{"compound": "Ta2Pd", "space_group": "Fmmm", "system": "neutral Ta-on-Pd antisite, 27-atom cell", "method": "DFT-HSE06", "near-Fermi-level density of states (DOS, window half-width ≈ 0.4 eV) [states/eV per atom]": 0.663}
{"compound": "Mg2MnSe3", "space_group": "Cm", "system": "neutral Mn vacancy, 30-atom cell, from the pure elements", "method": "PET-OMat-S (machine-learned potential)", "remark": "not the ground state", "formation energy E_f [eV]": 2.42}